Simulation summary

Compound & Case & Method & CBM depth below vacuum [eV] \\
\hline
Si (elemental silicon) & (311)-oriented surface, 9.8 Å film, hydrogen-capped & DFT (PBEsol) & 3.77 \\